Mg5NiO6 (C2/m) | HISS | theoretical band gap: 6.47 eV
Br6FeIn (P-1) | r²SCANh | theoretical band gap: 1.57 eV
RuPtGa2 (P4/mmm) | HSE06 | theoretical band gap: 0.00 eV
MgHg2Se3 (P63mc) | ωB97X | theoretical band gap: 4.73 eV
O4SbSc (Cmmm), +1.6% uniaxial strain along [010], other dimensions held | HSE06 | theoretical band gap: 3.36 eV
Ba3Ni4Si4Sr (I4mm) | r2SCAN | theoretical band gap: 0.00 eV
Cu2S2SiTe2Zn (Fmm2) | M11 | theoretical band gap: 5.61 eV
PbSi5 (C2/m), +2.4% biaxial strain in the (001) plane, other dimensions held | r2SCAN | theoretical band gap: 0.28 eV
GaPPt5 (P4/mmm), -1.5% uniaxial strain along [110] | LDA | theoretical band gap: 0.00 eV
A15 V3Si (Pm-3n) | rMS-RPBEl | theoretical band gap: 0.00 eV; vs measured: band gap = 0 eV (a metal, no gap)
Hf2TiSi6 (C222) | HISS | theoretical band gap: 0.00 eV
GeSiC2 (R3m), at 15 GPa | r²SCAN50 | theoretical band gap: 3.26 eV